## α-aluminum fluoride(10-10) surface in R-3c, film thickness 7.1 Å
PBEsol results
electron affinity (EA): 3.7 eV